Simulation summary

indium(I) selenide [#12] by GGA-PBEsol -> shortest In–X distance (X any atom) 2.774 Å